formula; symmetry; system; theory; remark; phonon frequency at the scattering resonance [THz]
3C-SiC; F-43m; substitutional Sn impurity at the Si site, neutral; HSE06 (partly with r2SCAN force constants) + T-matrix; "not checked against measurements; from a small supercell, whose images affect the defect strongly"; 4.6